Simulation summary

1. melt-quenched amorphous InGaZnO$_{4}$ (quench rate 270 K/ps), In atom (neighbours O at 2.00, 2.12, 2.13 and 2.18 Å; H at 1.93 Å; nearest metal Ga at 3.08 Å; 1.93 Å from the defect) at an O vacancy holding one H (charge 0; as H on metal; the missing O was bonded to 2 In and 1 Zn; nearest metals In at 1.8 Å, In at 2.0 Å, In at 2.6 Å, Ga at 3.2 Å and Ga at 3.3 Å): LAK on r²SCAN geometries (remark: not checked against measurements; a learned potential made the glass; the isotropic part lacks core polarization; this form is never the stable one in HSE06) isotropic hyperfine parameter a for In-115 131 MHz, smallest-magnitude principal value of the ¹¹⁵In hyperfine tensor 122 MHz, ¹¹⁵In hyperfine interaction along the principal axis of second-strongest coupling 123 MHz, principal value of A(¹¹⁵In) with the largest magnitude 147 MHz
2. non-crystalline In-Zn oxide of metal composition In:Zn = 1:1, In atom (neighbours O at 2.09, 2.09, 2.11, 2.23, 2.29 and 2.59 Å; nearest metal Zn at 2.89 Å; 4.53 Å from the defect) at interstitial H (charge 0; as H on metal; nearest metals Zn at 1.8 Å, Zn at 1.8 Å, Zn at 2.9 Å, Zn at 3.1 Å and In at 3.6 Å): HSE06 on r²SCAN geometries (remark: a learned potential made the glass; this method's Ga and In couplings were 30 to 70% too small in two measured radicals; the isotropic part lacks core polarization; this form is never the stable one in HSE06) isotropic hyperfine parameter a for In-115 -23.5 MHz, smallest-magnitude principal value of the ¹¹⁵In hyperfine tensor -21.9 MHz, ¹¹⁵In hyperfine interaction along the principal axis of second-strongest coupling -24.2 MHz, principal value of A(¹¹⁵In) with the largest magnitude -24.4 MHz
3. amorphous oxide with a metal composition of In:Ga:Zn = 2:1:3, In atom (neighbours O at 2.02, 2.14, 2.15, 2.20 and 2.20 Å; nearest metal Zn at 2.85 Å; 2.49 Å from the defect) at an O vacancy (charge +1; the missing O was bonded to 1 In, 1 Ga and 2 Zn; nearest metals Ga at 1.8 Å, Zn at 2.2 Å, Zn at 2.3 Å, In at 2.5 Å and Zn at 3.5 Å): HSE06 on r²SCAN geometries (remark: not checked against measurements; a learned potential made the glass; this method's Ga and In couplings were 30 to 70% too small in two measured radicals; the isotropic part lacks core polarization; this form is never the stable one in HSE06) isotropic hyperfine parameter a for In-115 71.0 MHz, smallest-magnitude principal value of the ¹¹⁵In hyperfine tensor 65.6 MHz, ¹¹⁵In hyperfine interaction along the principal axis of second-strongest coupling 66.1 MHz, principal value of A(¹¹⁵In) with the largest magnitude 81.4 MHz
4. non-crystalline In-Zn oxide of metal composition In:Zn = 1:3, In atom (neighbours O at 2.08, 2.12, 2.14, 2.19 and 2.28 Å; nearest metal Zn at 3.06 Å; 5.3 Å from the defect) at an O vacancy (charge +1; the missing O was bonded to 2 In and 2 Zn; nearest metals In at 2.0 Å, Zn at 2.4 Å, In at 2.5 Å, Zn at 2.7 Å and Zn at 2.8 Å): HSE06 on r²SCAN geometries (remark: not checked against measurements; a learned potential made the glass; it may ionize in a larger cell; this method's Ga and In couplings were 30 to 70% too small in two measured radicals; the isotropic part lacks core polarization; this form is never the stable one in HSE06) isotropic hyperfine parameter a for In-115 146 MHz, smallest-magnitude principal value of the ¹¹⁵In hyperfine tensor 143 MHz, ¹¹⁵In hyperfine interaction along the principal axis of second-strongest coupling 143 MHz, principal value of A(¹¹⁵In) with the largest magnitude 152 MHz
5. amorphous oxide with a metal composition of In:Ga:Zn = 2:1:1, In atom (neighbours O at 2.05, 2.06, 2.07, 2.12 and 2.48 Å; nearest metal Ga at 3.09 Å; 2.77 Å from the defect) at interstitial H (charge 0; as H on metal; nearest metals Zn at 1.7 Å, In at 2.1 Å, Zn at 2.6 Å, In at 2.8 Å and In at 3.0 Å): HSE06 on r²SCAN geometries (remark: a learned potential made the glass; the structure isn't a minimum in HSE06; this method's Ga and In couplings were 30 to 70% too small in two measured radicals; the isotropic part lacks core polarization; this form is never the stable one in HSE06) isotropic hyperfine parameter a for In-115 -42.6 MHz, smallest-magnitude principal value of the ¹¹⁵In hyperfine tensor -41.9 MHz, ¹¹⁵In hyperfine interaction along the principal axis of second-strongest coupling -42.3 MHz, principal value of A(¹¹⁵In) with the largest magnitude -43.7 MHz
6. amorphous oxide with a metal composition of In:Ga:Zn = 3:2:1, In atom (neighbours O at 2.16, 2.17, 2.18, 2.20, 2.22 and 2.31 Å; nearest metal Zn at 3.20 Å; 4.37 Å from the defect) at an O vacancy (charge +1; the missing O was bonded to 2 In and 1 Ga; nearest metals In at 1.8 Å, In at 2.1 Å, Ga at 2.3 Å, In at 3.0 Å and Ga at 3.4 Å): LAK on r²SCAN geometries (remark: not checked against measurements; a learned potential made the glass; it may ionize in a larger cell; the isotropic part lacks core polarization; this form is never the stable one in HSE06) isotropic hyperfine parameter a for In-115 64.7 MHz, smallest-magnitude principal value of the ¹¹⁵In hyperfine tensor 64.1 MHz, ¹¹⁵In hyperfine interaction along the principal axis of second-strongest coupling 64.5 MHz, principal value of A(¹¹⁵In) with the largest magnitude 65.5 MHz
7. non-crystalline In-Ga oxide of metal composition In:Ga = 2:1, In atom (neighbours O at 2.12, 2.12, 2.16, 2.24, 2.27 and 2.38 Å; nearest metal In at 3.18 Å; 6.56 Å from the defect) at an O vacancy holding one H (charge 0; as H on metal; the missing O was bonded to 2 In and 1 Ga; nearest metals Ga at 1.9 Å, In at 2.2 Å, In at 2.3 Å, In at 3.4 Å and In at 3.5 Å): r2SCAN (remark: not checked against measurements; a learned potential made the glass; this method's Ga and In couplings were 30 to 70% too small in two measured radicals; the isotropic part lacks core polarization; this form is never the stable one in HSE06) isotropic hyperfine parameter a for In-115 69.6 MHz, smallest-magnitude principal value of the ¹¹⁵In hyperfine tensor 67.7 MHz, ¹¹⁵In hyperfine interaction along the principal axis of second-strongest coupling 67.9 MHz, principal value of A(¹¹⁵In) with the largest magnitude 73.1 MHz
8. amorphous In-Ga-Zn oxide (In:Ga:Zn = 1:4:1), In atom (neighbours O at 2.03, 2.05, 2.08, 2.34 and 2.42 Å; nearest metal Ga at 3.02 Å; 4.96 Å from the defect) at an O vacancy (charge +1; the missing O was bonded to 1 Ga and 2 Zn; nearest metals Ga at 1.8 Å, Zn at 2.0 Å, Zn at 2.3 Å, Ga at 3.2 Å and Ga at 3.5 Å): HSE06 on r²SCAN geometries (remark: not checked against measurements; a learned potential made the glass; this method's Ga and In couplings were 30 to 70% too small in two measured radicals; the isotropic part lacks core polarization; this form is never the stable one in HSE06) isotropic hyperfine parameter a for In-115 146 MHz, smallest-magnitude principal value of the ¹¹⁵In hyperfine tensor 143 MHz, ¹¹⁵In hyperfine interaction along the principal axis of second-strongest coupling 143 MHz, principal value of A(¹¹⁵In) with the largest magnitude 152 MHz
9. amorphous In-Ga-Zn oxide (In:Ga:Zn = 5:1:6), In atom (neighbours O at 2.07, 2.07, 2.13, 2.20 and 2.31 Å; nearest metal Ga at 3.21 Å; 3.05 Å from the defect) at interstitial H (charge 0; as H on metal; nearest metals Zn at 1.7 Å, Zn at 1.8 Å, Ga at 2.9 Å, In at 3.0 Å and Zn at 3.1 Å): HSE06 on r²SCAN geometries (remark: a learned potential made the glass; the structure isn't a minimum in HSE06; this method's Ga and In couplings were 30 to 70% too small in two measured radicals; the isotropic part lacks core polarization; this form is never the stable one in HSE06) isotropic hyperfine parameter a for In-115 -52.3 MHz, smallest-magnitude principal value of the ¹¹⁵In hyperfine tensor -50.7 MHz, ¹¹⁵In hyperfine interaction along the principal axis of second-strongest coupling -52.4 MHz, principal value of A(¹¹⁵In) with the largest magnitude -53.8 MHz
10. non-crystalline In-Ga oxide of metal composition In:Ga = 3:1, In atom (neighbours O at 2.10, 2.11, 2.17, 2.19 and 2.44 Å; nearest metal In at 3.23 Å; 3.72 Å from the defect) at an O vacancy (charge +1; the missing O was bonded to 4 In; nearest metals In at 2.0 Å, In at 2.2 Å, In at 2.3 Å, In at 3.0 Å and Ga at 3.2 Å): HSE06 on r²SCAN geometries (remark: not checked against measurements; a learned potential made the glass; it may ionize in a larger cell; this method's Ga and In couplings were 30 to 70% too small in two measured radicals; the isotropic part lacks core polarization; this form is never the stable one in HSE06) isotropic hyperfine parameter a for In-115 170 MHz, smallest-magnitude principal value of the ¹¹⁵In hyperfine tensor 168 MHz, ¹¹⁵In hyperfine interaction along the principal axis of second-strongest coupling 169 MHz, principal value of A(¹¹⁵In) with the largest magnitude 172 MHz
11. amorphous oxide with a metal composition of In:Ga:Zn = 3:1:2, In atom (neighbours O at 2.04, 2.08, 2.19 and 2.20 Å; nearest metal Zn at 3.01 Å; 1.9 Å from the defect) with the most spin in its sphere at an O vacancy (charge +1; the missing O was bonded to 4 In; nearest metals In at 1.9 Å, In at 2.2 Å, In at 2.3 Å, In at 2.4 Å and Ga at 3.4 Å): LAK on r²SCAN geometries (remark: not checked against measurements; a learned potential made the glass; it may ionize in a larger cell; the isotropic part lacks core polarization) isotropic hyperfine parameter a for In-115 2724 MHz, smallest-magnitude principal value of the ¹¹⁵In hyperfine tensor 2641 MHz, ¹¹⁵In hyperfine interaction along the principal axis of second-strongest coupling 2647 MHz, principal value of A(¹¹⁵In) with the largest magnitude 2884 MHz
12. amorphous oxide with a metal composition of In:Ga:Zn = 2:1:2, In atom (neighbours O at 2.05, 2.16, 2.16, 2.18 and 2.39 Å; nearest metal Zn at 3.05 Å; 2.12 Å from the defect) at an O vacancy (charge +1; the missing O was bonded to 2 In and 1 Ga; nearest metals In at 1.7 Å, In at 2.1 Å, Ga at 2.1 Å, Ga at 3.2 Å and Zn at 3.4 Å): r2SCAN (remark: not checked against measurements; a learned potential made the glass; it may ionize in a larger cell; this method's Ga and In couplings were 30 to 70% too small in two measured radicals; the isotropic part lacks core polarization; this form is never the stable one in HSE06) isotropic hyperfine parameter a for In-115 788 MHz, smallest-magnitude principal value of the ¹¹⁵In hyperfine tensor 747 MHz, ¹¹⁵In hyperfine interaction along the principal axis of second-strongest coupling 753 MHz, principal value of A(¹¹⁵In) with the largest magnitude 864 MHz
13. amorphous oxide with a metal composition of In:Ga:Zn = 1:2:1, In atom (neighbours O at 2.14, 2.15, 2.26 and 2.26 Å; H at 2.23 Å; nearest metal Zn at 3.02 Å; 1.71 Å from the defect) with the most spin in its sphere at an O vacancy holding one H (charge 0; as H on metal; the missing O was bonded to 2 In, 1 Ga and 1 Zn; nearest metals In at 1.7 Å, Zn at 1.9 Å, Ga at 2.5 Å, In at 2.7 Å and Zn at 3.9 Å): r2SCAN (remark: not checked against measurements; a learned potential made the glass; this method's Ga and In couplings were 30 to 70% too small in two measured radicals; the isotropic part lacks core polarization; this form is never the stable one in HSE06) isotropic hyperfine parameter a for In-115 2946 MHz, smallest-magnitude principal value of the ¹¹⁵In hyperfine tensor 2881 MHz, ¹¹⁵In hyperfine interaction along the principal axis of second-strongest coupling 2885 MHz, principal value of A(¹¹⁵In) with the largest magnitude 3072 MHz
14. non-crystalline In-Zn oxide of metal composition In:Zn = 2:1, In atom (neighbours O at 2.06, 2.07, 2.10, 2.10 and 2.33 Å; H at 2.29 Å; nearest metal Zn at 3.19 Å; 2.17 Å from the defect) at an O vacancy holding two H (charge +1; as two H on metals; the missing O was bonded to 3 In and 1 Zn; nearest metals In at 2.2 Å, In at 2.2 Å, In at 2.5 Å, Zn at 2.6 Å and In at 3.3 Å): r2SCAN (remark: a learned potential made the glass; the structure isn't a minimum in HSE06; this method's Ga and In couplings were 30 to 70% too small in two measured radicals; the isotropic part lacks core polarization; this form is never the stable one in HSE06) isotropic hyperfine parameter a for In-115 -83.0 MHz, smallest-magnitude principal value of the ¹¹⁵In hyperfine tensor -73.0 MHz, ¹¹⁵In hyperfine interaction along the principal axis of second-strongest coupling -88.0 MHz, principal value of A(¹¹⁵In) with the largest magnitude -89.0 MHz
15. non-crystalline In-Ga oxide of metal composition In:Ga = 1:1, In atom (neighbours O at 2.07, 2.13, 2.14 and 2.26 Å; nearest metal Ga at 2.93 Å; 1.91 Å from the defect) at an O vacancy (charge +1; the missing O was bonded to 2 In and 1 Ga; nearest metals Ga at 1.7 Å, In at 1.9 Å, In at 2.7 Å, Ga at 3.1 Å and Ga at 3.3 Å): HSE06 on r²SCAN geometries (remark: not checked against measurements; a learned potential made the glass; this method's Ga and In couplings were 30 to 70% too small in two measured radicals; the isotropic part lacks core polarization; this form is never the stable one in HSE06) isotropic hyperfine parameter a for In-115 1682 MHz, smallest-magnitude principal value of the ¹¹⁵In hyperfine tensor 1614 MHz, ¹¹⁵In hyperfine interaction along the principal axis of second-strongest coupling 1617 MHz, principal value of A(¹¹⁵In) with the largest magnitude 1813 MHz
16. amorphous oxide with a metal composition of In:Ga:Zn = 10:1:1, In atom (neighbours O at 2.13, 2.14, 2.16, 2.23 and 2.23 Å; nearest metal Zn at 3.09 Å; 2.7 Å from the defect) at an O vacancy (charge +1; the missing O was bonded to 4 In; nearest metals In at 2.2 Å, In at 2.3 Å, In at 2.4 Å and In at 2.7 Å): r2SCAN (remark: not checked against measurements; a learned potential made the glass; it may ionize in a larger cell; this method's Ga and In couplings were 30 to 70% too small in two measured radicals; the isotropic part lacks core polarization; this form is never the stable one in HSE06) isotropic hyperfine parameter a for In-115 291 MHz, smallest-magnitude principal value of the ¹¹⁵In hyperfine tensor 289 MHz, ¹¹⁵In hyperfine interaction along the principal axis of second-strongest coupling 290 MHz, principal value of A(¹¹⁵In) with the largest magnitude 293 MHz
17. amorphous oxide with a metal composition of In:Ga:Zn = 1:3:6, In atom (neighbours O at 2.06, 2.09, 2.15, 2.15 and 2.20 Å; nearest metal Zn at 2.97 Å; 5.11 Å from the defect) at an O vacancy holding one H (charge 0; as H on metal; the missing O was bonded to 1 In, 2 Ga and 1 Zn; nearest metals Ga at 1.7 Å, Ga at 1.9 Å, Zn at 1.9 Å, In at 2.6 Å and Ga at 3.2 Å): LAK on r²SCAN geometries (remark: not checked against measurements; a learned potential made the glass; the isotropic part lacks core polarization; this form is never the stable one in HSE06) isotropic hyperfine parameter a for In-115 67.1 MHz, smallest-magnitude principal value of the ¹¹⁵In hyperfine tensor 64.1 MHz, ¹¹⁵In hyperfine interaction along the principal axis of second-strongest coupling 64.6 MHz, principal value of A(¹¹⁵In) with the largest magnitude 72.7 MHz
18. amorphous In-Ga-Zn oxide (In:Ga:Zn = 1:1:2), In atom (neighbours O at 2.05, 2.07, 2.07 and 2.11 Å; nearest metal Zn at 2.94 Å; 3.15 Å from the defect) at interstitial H (charge 0; as H on metal; nearest metals Zn at 1.8 Å, Ga at 2.7 Å, Zn at 2.9 Å, In at 2.9 Å and In at 3.2 Å): LAK on r²SCAN geometries (remark: a learned potential made the glass; the structure isn't a minimum in HSE06; the isotropic part lacks core polarization; this form is never the stable one in HSE06) isotropic hyperfine parameter a for In-115 -27.0 MHz, smallest-magnitude principal value of the ¹¹⁵In hyperfine tensor -25.9 MHz, ¹¹⁵In hyperfine interaction along the principal axis of second-strongest coupling -26.5 MHz, principal value of A(¹¹⁵In) with the largest magnitude -28.5 MHz
19. amorphous In-Ga-Zn oxide (In:Ga:Zn = 2:3:1), In atom (neighbours O at 2.09, 2.12, 2.13, 2.21 and 2.48 Å; nearest metal Zn at 3.19 Å; 2.52 Å from the defect) at interstitial H (charge 0; as H on metal; nearest metals Zn at 1.8 Å, Ga at 2.2 Å, In at 2.5 Å, Ga at 3.2 Å and Ga at 3.4 Å): LAK on r²SCAN geometries (remark: a learned potential made the glass; the structure isn't a minimum in HSE06; the isotropic part lacks core polarization; this form is never the stable one in HSE06) isotropic hyperfine parameter a for In-115 -141 MHz, smallest-magnitude principal value of the ¹¹⁵In hyperfine tensor -138 MHz, ¹¹⁵In hyperfine interaction along the principal axis of second-strongest coupling -139 MHz, principal value of A(¹¹⁵In) with the largest magnitude -147 MHz
20. amorphous oxide with a metal composition of In:Ga:Zn = 1:3:2, In atom (neighbours O at 2.11, 2.18, 2.18, 2.22, 2.23 and 2.26 Å; nearest metal Ga at 3.06 Å; 4.13 Å from the defect) at interstitial H (charge 0; as H on metal; nearest metals Zn at 1.7 Å, Zn at 1.9 Å, Zn at 2.7 Å, In at 2.8 Å and Zn at 2.8 Å): HSE06 on r²SCAN geometries (remark: a learned potential made the glass; this method's Ga and In couplings were 30 to 70% too small in two measured radicals; the isotropic part lacks core polarization; this form is never the stable one in HSE06) isotropic hyperfine parameter a for In-115 -18.8 MHz, smallest-magnitude principal value of the ¹¹⁵In hyperfine tensor -17.3 MHz, ¹¹⁵In hyperfine interaction along the principal axis of second-strongest coupling -19.4 MHz, principal value of A(¹¹⁵In) with the largest magnitude -19.7 MHz
21. amorphous oxide with a metal composition of In:Ga:Zn = 5:1:3, In atom (neighbours O at 2.05, 2.06, 2.18, 2.18 and 2.21 Å; nearest metal In at 2.98 Å; 5.21 Å from the defect) at an O vacancy (charge +1; the missing O was bonded to 2 In and 2 Zn; nearest metals Zn at 1.7 Å, In at 2.1 Å, In at 2.2 Å, Zn at 2.9 Å and Zn at 3.4 Å): r2SCAN (remark: not checked against measurements; a learned potential made the glass; the structure isn't a minimum in HSE06; it may ionize in a larger cell; this method's Ga and In couplings were 30 to 70% too small in two measured radicals; the isotropic part lacks core polarization; this form is never the stable one in HSE06) isotropic hyperfine parameter a for In-115 118 MHz, smallest-magnitude principal value of the ¹¹⁵In hyperfine tensor 114 MHz, ¹¹⁵In hyperfine interaction along the principal axis of second-strongest coupling 115 MHz, principal value of A(¹¹⁵In) with the largest magnitude 125 MHz